Computed values

Crystal; Space group; Case; Method; Remark; Result
L12 Pt3Ag; Pm-3m; +1.6% biaxial strain in the (001) plane; DFT (PBEsol); -; lowest optical phonon at the zone centre (negative if imaginary) 112.2 cm⁻¹
Ca2Nb2O7; C2/m, #12; -; r2SCAN meta-GGA; doubtful; mean electron effective mass 2.49 electron masses
Mg3Zn3GeSe8; C2/m; -; r2SCAN meta-GGA; -; "density 5.189 g/cm³; mean distance to the nearest neighbour 2.629 Å; lattice constant a 10.74 Å; lattice constant b 10.76 Å; lattice constant c 7.573 Å; β of the conventional cell 134.6 °"
MoPd3Zn2; P4/mmm, #123; -; DFT (PBEsol); -; lowest optical phonon at the zone centre (negative if imaginary) 82.09 cm⁻¹
HgTeS2; C2/m, #12; -; DFT-LDA; doubtful: it relaxed to a cell whose proportions differ from the given one's by over 8%; highest zone-centre vibration of the computed cell 340.1 cm⁻¹
Hg2SeTe; P3m1, #156; -; r2SCAN+SOC; -; formation energy -0.24 eV per atom
BaAg2GaGe; I4mm, #107; -; MACE-MPA-0 (machine-learned potential); without LO-TO splitting; highest zone-center phonon frequency 158 cm⁻¹
Ti3MoRu4; P4/mmm, #123; -; EV93; -; density of states within about 0.2 eV of the Fermi level 0.548 states/eV per atom
GeSnS2Se2; Pm, #6; -; rVV10; -; "shear modulus (Hill average) 17.31 GPa; Young's modulus (Hill average) 44.95 GPa; Poisson's ratio (Hill average) 0.299"
In4SnO8; C2/m, #12; -; r2SCAN meta-GGA; without LO-TO splitting; highest zone-center phonon frequency 715 cm⁻¹
Sr2MgWO6; P-1, #2; -; DFT (PBEsol); -; volume 12.2 Å³ per atom
ZnIn3PTe4; P1, #1; -; DFT-LDA; doubtful: it includes the strain energy of another functional's geometry; formation energy -0.31 eV per atom
V3Ru2Ir; C2/m, #12; -; rVV10; -; density of states within about 0.2 eV of the Fermi level 1.415 states/eV per atom
Y2ScSi6; P6/mmm; -; r2SCAN meta-GGA; -; theoretical band gap 0.00 eV
Ca2AlTaO6; R-3, #148; -; r2SCAN+D3(BJ)-ATM; -; formation energy -3.40 eV per atom
TiWCu; P4/nmm, #129; +3.6% (110) biaxial strain, out-of-plane dimension fixed; HSE06 hybrid DFT; -; density of states within about 0.2 eV of the Fermi level 0.418 states/eV per atom